Within r2SCAN+rVV10//rev-vdW-DF2, the CCHCHCHCCHCHC + O → CCHCHCCCHCHC + OH reaction with all species adsorbed on Pt(111) (remark: not checked against measurements) is found to have an energy change of the surface reaction, each species adsorbed on its own of 0.19 eV.
Within optB88-vdW//rev-vdW-DF2, Ir(acac)(CO)2 adsorbed on Ir(111) precovered with 3.7 NH per nm² (1.61 nm² cell, acac: acetylacetonate) (remark: the same calculation in rev-vdW-DF2 missed its lab check on clean surfaces; the layer has a lower arrangement that the search missed; the search may have missed a lower arrangement of the layer) is found to have an adsorption energy penalty vs. the clean surface (positive = weaker binding) of 0.33 eV.